Simulation summary

[r2SCAN-D4//ωB97X-D3(BJ)] gas-phase ion-pair formation e⁻ + LaH(vinyl)2 → LaH(vinyl)⁺ + C2H3⁻ + e⁻ (remark: not checked against measurements): 0 K thermochemical threshold energy = 7.90 eV
[CCSD(T)//ωB97X-D3(BJ)] electron-impact dissociative attachment of TiH3Cl gas forming TiH3 and Cl⁻ (remark: not checked against measurements): 0 K thermochemical threshold energy = 1.04 eV
[CCSD(T)//ωB97X-D3(BJ)] the gas-phase dissociative electron attachment e⁻ + AlH3(AsH3) → AlH2(AsH3) + H⁻ (remark: not checked against measurements): 0 K thermochemical threshold energy = 2.87 eV
[r2SCAN-D4//ωB97X-D3(BJ)] the gas-phase dissociative ionization e⁻ + GeH3(tBu) → GeH3 + tBu⁺ + 2 e⁻ (remark: not checked against measurements): 0 K thermochemical threshold energy = 9.41 eV
[ωB97M-V//ωB97X-D3(BJ)] the gas-phase dissociative ionization e⁻ + TaCl4(NHMe) → TaCl4⁺ + NHMe + 2 e⁻ (remark: not checked against measurements): 0 K thermochemical threshold energy = 10.62 eV
[r2SCAN-D4//ωB97X-D3(BJ)] gas-phase dissociative ionization e⁻ + GeMe2Cl2 → GeMeCl2⁺ + CH3 + 2 e⁻ (remark: not checked against measurements): 0 K thermochemical threshold energy = 10.83 eV
[B2GP-PLYP-D3(BJ)//ωB97X-D3(BJ)] ionizing collision of an electron with a free ZrOBr2 molecule producing ZrBr2 + O⁺ + 2e (remark: not checked against measurements): 0 K thermochemical threshold energy = 21.36 eV
[PBE0-D3(BJ)//ωB97X-D3(BJ)] gas-phase ion-pair formation e⁻ + Mn(allyl)2 → Mn(allyl)⁺ + allyl⁻ + e⁻ (remark: not checked against measurements; a ground state's spin is unsure): 0 K thermochemical threshold energy = 8.36 eV
[PBE0-D3(BJ)//ωB97X-D3(BJ)] the gas-phase dissociative electron attachment e⁻ + ReBr2 → ReBr⁻ + Br (remark: not checked against measurements): 0 K thermochemical threshold energy = 2.43 eV
[CCSD(T)//ωB97X-D3(BJ)] electron-impact dissociative attachment of MoO(OH) gas forming Mo(OH) and O⁻ (remark: not checked against measurements; some of this molecule's thresholds have a large triples correction): 0 K thermochemical threshold energy = 5.39 eV
[CCSD(T)//ωB97X-D3(BJ)] reaction LaH2(NH2)(g) + e⁻ → LaH2(g) + NH2⁺(g) + 2e⁻ (remark: not checked against measurements): 0 K thermochemical threshold energy = 15.31 eV
[PBE0-D3(BJ)//ωB97X-D3(BJ)] gas-phase dissociative electron attachment e⁻ + Ti(CH2SiMe3)Cl3 → TiCl3⁻ + CH2SiMe3 (remark: not checked against measurements): 0 K thermochemical threshold energy = 0.32 eV
[CCSD(T)//ωB97X-D3(BJ)] the gas-phase dissociative ionization e⁻ + NEt2 → NEt⁺ (rearranged) + C2H5 + 2 e⁻, parent molecule: diethylaminyl radical (remark: not checked against measurements): 0 K thermochemical threshold energy = 10.07 eV
[PBE0-D3(BJ)//ωB97X-D3(BJ)] gas-phase dissociative electron attachment e⁻ + MoCp2F → MoCp2⁻ + F (remark: not checked against measurements): 0 K thermochemical threshold energy = 3.86 eV
[ωB97M-V//ωB97X-D3(BJ)] gas-phase DEA channel BF3(thf) + e⁻ → BF3⁻ + THF, thf: tetrahydrofuran (remark: not checked against measurements): 0 K thermochemical threshold energy = 1.32 eV
[CCSD(T)//ωB97X-D3(BJ)] electron-impact dissociative attachment of MoF4(OH) gas forming MoF3(OH) and F⁻ (remark: not checked against measurements; some of this molecule's thresholds have a large triples correction): 0 K thermochemical threshold energy = 0.99 eV